At the PBE level, the (111) surface plane of cubic titanium hydride (23.0 Å thick) shows a work function Φ of 4.1 eV.